Simulation summary

Within PBEsol, KLaTiO<sub>4</sub> [No. 129] (-1% isotropic strain within the (001) plane) is found to have an ε<sub>⊥</sub> (normal to the (001) plane) of 1.206 %.
Within PBE, Sn<sub>3</sub>Ge<sub>3</sub>Si<sub>4</sub> [No. 44] (-0.75% isotropic strain within the (001) plane) is found to have an a-axis length of 4.111 Å, a b of 4.140 Å, a length of lattice vector c of 29.95 Å, a D<sub>calc</sub> of 4.472 g/cc, an average nearest-neighbor distance ⟨d<sub>NN</sub>⟩ of 2.503 Å and a minimum distance from Ge to its nearest neighbors of 2.459 Å.